Simulation summary

[r2SCAN+SOC] Ca2SnO4 in Pbam, As substituting for Sn, 1 in 4: calculated max. energy gap near EF = 2.440 eV, calculated energy gap between occupied and unoccupied states = 0.000 eV; vs measured: undoped Ca2SnO4 (Pbam): band gap = 5.05 eV
[BEEF-vdW] GaRuSr4O8 in Cmmm, Na substituting for Sr (site 2 of 2), 25% Na substitution (remark: not the ground state): calculated max. energy gap near EF = 1.155 eV, calculated energy gap between occupied and unoccupied states = 0.000 eV
[HISS] zinc blende HgSe, Ge substituting for Hg, 1-in-16 replacement: calculated max. energy gap near EF = 0.616 eV, calculated energy gap between occupied and unoccupied states = 0.616 eV; vs measured: undoped HgSe (F-43m): band gap = 0.0 eV (zero-gap material)
[DFT (r2SCAN)] SnCdPAs in P1, Se substituting for P, 1-in-10 replacement: calculated max. energy gap near EF = 0.250 eV, calculated energy gap between occupied and unoccupied states = 0.000 eV